{"formula": "triiron tetraselenide", "sg": "No. 12", "case": "spins antiparallel between neighbouring (010) planes", "xc": "GGA-PBEsol", "DOS within ~0.4 eV of E_F [states/eV per atom]": 0.930, "ΔE relative to the FM-initialized calculation [meV per Fe atom]": -0.12}
{"formula": "Pd3NiSi8", "sg": "No. 47", "case": "keeping the Co3NiSi8 lattice", "xc": "GGA-PBEsol", "remark": "doubtful: the average over energy may be far from the value at the Fermi level itself, and can even change the other way", "DOS within ~0.4 eV of E_F [states/eV per atom]": 0.266}
{"formula": "Ge6Si5C", "sg": "No. 156", "case": "ε_biax = -1.6% in the (11-20) plane", "xc": "GGA-PBEsol", "DOS within ~0.4 eV of E_F [states/eV per atom]": 0.095, "total energy per atom referenced to zero strain [meV/atom]": 6.254, "mean in-plane normal stress in the tension-positive convention [GPa]": -3.189}
{"formula": "zirconium diarsenide", "sg": "No. 62", "case": "keeping the ZrP2 lattice", "xc": "GGA-PBE", "DOS within ~0.4 eV of E_F [states/eV per atom]": 0.200}
{"formula": "AgCu2Al", "sg": "No. 156", "case": "pressure: 7.5 GPa", "xc": "PBE+D3", "DOS within ~0.4 eV of E_F [states/eV per atom]": 0.252}
{"formula": "orthorhombic zirconium ruthenium phosphide", "case": "+1% strain along [001], no Poisson relaxation", "xc": "GGA-PBE", "DOS within ~0.4 eV of E_F [states/eV per atom]": 0.566}
{"formula": "InB5N6", "sg": "No. 187", "xc": "PBE+D3(BJ)", "remark": "doubtful", "DOS within ~0.4 eV of E_F [states/eV per atom]": 0.076}
{"formula": "W2Nb2Se7Te", "sg": "No. 6", "case": "ε_biax = +3% in the (001) plane", "xc": "r2SCAN+rVV10", "DOS within ~0.4 eV of E_F [states/eV per atom]": 0.419}